Computed values

| crystal | symmetry | case | theory | cell volume per atom [A^3/atom] |
|---|---|---|---|---|
| Al4PAsBiSb | Pm | - | DFT-PBEsol | 25.8 |
| trigonal Mo<sub>4</sub>SeTe<sub>7</sub> | P3m1 | -3.6% biaxial strain in the (0001) plane | rev-vdW-DF2 | 23.6 |
| Y2RuZnC | P4/mmm | +2% biaxial strain in the (100) plane | PET-OMat-S (machine-learned potential) | 19.7 |
| monoclinic La<sub>5</sub>ScP<sub>6</sub> | C2/m | - | DFT-PBEsol | 25.3 |
| orthorhombic ZrSnTe<sub>4</sub> | Cmc2<sub>1</sub> | +0.75% uniaxial strain along [010] | PET-OMat-S+D3(BJ) (machine-learned potential) | 30.4 |
| tetragonal CdZnTe<sub>2</sub> | P-4m2 | +1% uniaxial strain along [110] | PET-OMAD-S (machine-learned potential) | 31.1 |
| tetragonal MgY<sub>2</sub>Se<sub>4</sub> | I-4 | - | PBEsol0 | 32.2 |
| FeCoAl2 | P4/mmm | - | DFT-PBEsol | 11.4 |